Computed values

tetragonal Pd20AgAu3 (space group I4/mmm, no. 139), +2.4% uniaxial deformation along [110] by DFT (r2SCAN) → mean atomic volume 15.4 Å3/atom